r2SCAN gives Ta2Nb2CN (space group P-3m1, no. 164) a (ρλ)_c of 10.13 10⁻¹⁶ Ω m².

r2SCAN gives MnAl (manganese aluminum) (space group P4/mmm, no. 123) (at 5 GPa) (remark: doubtful) a lowest optical-branch frequency at the BZ center (negative for an imaginary mode) of 330.9 cm^-1.